Simulation summary

| Crystal | Space group | System | Method | Result |
|---|---|---|---|---|
| SrRhGeSi2 | I4mm, No. 107 | neutral vacant Rh site, 25-atom simulation cell | HSE12 | average DOS within approximately ±0.4 eV of the Fermi level 0.293 states/eV per atom |
| SrMg5P4(11-20) | P-3m1, No. 164 | thickness t = 4.2 Å | HISS | ionisation energy 4.95 eV |